TM gives a (110)-oriented CoNi₄ surface [I4/m] (d_slab = 3.9 Å) a theoretical VBM–CBM gap of 0.0 eV.

EV93 predicts that a neutral Sb-on-Au antisite in AuSn2Sb [R-3m] (28-atom cell) has a near-Fermi-level density of states (DOS, window half-width ≈ 0.4 eV) of 0.446 states/eV per atom.

optPBE-vdW gives In incorporated on the Sn sublattice in NbNi₂Sn [Fm3̄m] (1/8 substitution) a near-Fermi-level density of states (DOS, window half-width ≈ 0.4 eV) of 0.663 states/eV per atom.

GGA-PBEsol predicts that Ir substituting for Nb in NbVO5 [Pnma] (1 in 4) (remark: doubtful: the moment doesn't fit the electron count, so bands are partly filled on this k-mesh) has a net spin magnetization integrated over the cell of 1.5 μB and a max. atomic spin moment ms of 0.566 μB.

r2SCAN meta-GGA gives a neutral O vacancy (next to 1 Ir and 1 W) in IrWO5 [Amm2] (28-atom cell, from the pure elements) a formation energy of 3.7 eV.

vdW-DF-C09 predicts that Sc3Ir2Ga3 [P31m] has a near-Fermi-level density of states (DOS, window half-width ≈ 0.4 eV) of 0.608 states/eV per atom.

HSE03 predicts that a neutral missing Ti atom (next to 8 Ru) in Ti₅Ru₈Al₃ [P2/m] (supercell of 32 atoms) has a near-Fermi-level density of states (DOS, window half-width ≈ 0.4 eV) of 0.483 states/eV per atom.

HSE06 hybrid DFT gives Cr substituting for Mo (site 2 of 2) in Mo3VSe8 [P-6m2] (1 in 9) (remark: doubtful) a net spin magnetization integrated over the cell of 3 μB and a max. atomic spin moment ms of 2.492 μB.

DFT-LDA predicts that S incorporated on the N sublattice (next to 1 Al, 1 Ge and 2 Mg) in MgAl₂GeN₄ [Pm] (1/16 substitution) has a net spin magnetization integrated over the cell of 0.926 μB and a max. atomic spin moment ms of 0.438 μB.

DFT-LDA gives a (010)-oriented HgZn₄S₂Te₃ surface [Cm] (d_slab = 4.1 Å) an electron affinity χ of 3.2 eV.

DFT-LDA predicts that a (110)-oriented half-Heusler ScNiSb surface [F4̄3m] (d_slab = 12.8 Å) has an electron affinity χ of 3.7 eV.

r2SCAN meta-GGA gives Hg substituting for Al (site 2 of 6) in CoNi3Cu2Al6 [P4mm] (8.33% Hg) a near-Fermi-level density of states (DOS, window half-width ≈ 0.4 eV) of 0.327 states/eV per atom, a spin polarization P close to the Fermi level of 4.35 %, a net spin magnetization integrated over the cell of 1.196 μB and a max. atomic spin moment ms of 0.682 μB.

PET-MAD-S 1.6 (machine-learned potential) gives a neutral Ti-on-Ta antisite in Ti₂TaAg₃Al₆ [I4mm] (pure-element reservoirs, 48-atom supercell) a formation energy of -0.2 eV.

rigid-ion Morse (force field) predicts that the (10-11) surface of SrTiO3 [R-3] (13.3 Å film) has a surface energy of 1.0 J m⁻².

r2SCAN meta-GGA gives a neutral H interstitial in V₅B₂P [I4/mcm] (pure-element reservoirs, 32-atom supercell) a formation energy of -0.4 eV.

GGA-PBEsol gives the (101) surface of Nb4AlB [P4/mcc] (3.9 Å film) a work function Φ of 4.0 eV.

GGA-PBEsol predicts that Zn incorporated on the In sublattice (next to 3 Cu, 6 In and 2 Ni) in NiCuIn₃ [P3m1] (1/18 substitution) has a substitutional energy of -0.1 eV.

GGA-PBEsol gives a neutral missing Hg atom (site 4 of 5) in Be₂Hg₅Te₇ [Cm] (supercell of 42 atoms) (remark: doubtful) a net spin magnetization integrated over the cell of 0.377 μB and a max. atomic spin moment ms of 0.026 μB.

HISS gives the (100) surface of BaAlSiF [P4/nmm] (16.8 Å film) an electron affinity χ of 3.1 eV.

r2SCAN meta-GGA predicts that a neutral missing Ba atom (13-fold site) in Ba₄GaO [Pmn2₁] (supercell of 24 atoms) (remark: doubtful: a label or description may not fit the structure that was computed) has a near-Fermi-level density of states (DOS, window half-width ≈ 0.4 eV) of 0.912 states/eV per atom.

r2SCAN-L gives CdHg₆SeTe₄S₂ [Cm] (remark: doubtful: it includes the strain energy of another functional's geometry) a formation energy of -0.2 eV per atom.

PET-MAD-S 1.6 (machine-learned potential) gives CaPdCuGa₂ [I4̄m2] a formation energy of -0.5 eV per atom.

PET-OMAD-S (machine-learned potential) predicts that BaBi₃ [Pm3̄m] has a V/N of 32 Å^3/atom.

GGA-PBEsol gives the (100) surface of B2NP [Pmn21] (12.9 Å film) an E_vac − E_VBM of 5.1 eV.

HISS predicts that a (110)-oriented IrCo₇Ni₂ surface [C2/m] (d_slab = 9.8 Å) has a theoretical VBM–CBM gap of 0.0 eV.

GGA-PBEsol gives Hf incorporated on the vanadium sublattice in trirutile Ta₂VO₆ (1/4 substitution) (remark: not the ground state; doubtful: the moment doesn't fit the electron count, so bands are partly filled on this k-mesh) a net spin magnetization integrated over the cell of 8.161 μB and a max. atomic spin moment ms of 1.802 μB.

HSE06 hybrid DFT predicts that the (110) surface of ScAgCuIn [F-43m] (13.8 Å film) has a theoretical VBM–CBM gap of 0.0 eV.

GGA-PBEsol predicts that Ba2Ca2PBiO [I4mm] has a theoretical largest energy gap near the Fermi level of 0.232 eV and a theoretical energy gap between occupied and unoccupied states of 0.232 eV.

GGA-PBEsol gives In substituting for Ti in TiRh3 [Pm-3m] (1 in 8) a near-Fermi-level density of states (DOS, window half-width ≈ 0.4 eV) of 0.893 states/eV per atom.

HISS predicts that the (100) surface of Na5InS4 [P21/m] (13.4 Å film) has an electron affinity χ of 1.8 eV.

BEEF-vdW gives NiZrGeAs [P4/nmm] a near-Fermi-level density of states (DOS, window half-width ≈ 0.4 eV) of 0.644 states/eV per atom.

DFT-LDA predicts that a (100)-oriented α-V₂O₅ surface [Pmmn] (d_slab = 8.8 Å) has an E_vac − E_VBM of 7.5 eV.